DFT results

The recoil ejection of HfCl4 from the surface of a-HfO2 with OH at 6.7 per nm², then chlorine-substituted (Cl for OH, 6.7 per nm²) (collective outward surface-normal recoil of 11.8 eV on HfCl4 with its co-shared ligands, 2 Hf-O and 4 Cl-Hf substrate bonds, Hf 2.37 Å below the highest atom, 1.19 nm² cell, 0 K, one trajectory) was studied in r2SCAN molecular dynamics (remark: a learned potential made the glass), where its kinetic energy of the HfCl4 along the normal (at 20.04 fs) equals 9.59 eV, its kinetic energy of the HfCl4 along the normal (at 44.04 fs) equals 6.21 eV, its kinetic energy of the HfCl4 along the normal (at 74.04 fs) equals 3.62 eV, its kinetic energy of the HfCl4 along the normal (at 110.04 fs) equals 2.30 eV, its kinetic energy of the HfCl4 along the normal (at 158.04 fs) equals 1.27 eV and its kinetic energy of the HfCl4 along the normal (at 227.04 fs) equals 0.73 eV.